First-principles data

[r2SCAN+rVV10] O3-type NaVS2 (remark: the magnetic order is undecided): magnetic moment = 0.50 Bohr magnetons per atom
[r²SCAN] BAsO3 [No. 19] (remark: without LO-TO splitting): highest phonon wavenumber at q = 0 (without LO–TO splitting) = 1372 cm^-1
[r2SCAN+rVV10] CsHTe [I4/m]: calculated density = 4.47 g cm⁻³, E_hull (compound itself excluded from the hull) = 25 meV atom⁻¹, atomization energy per atom = 2.58 eV atom⁻¹
[r²SCAN] TlPbZrNbO6 [No. 160]: bulk modulus = 126 GPa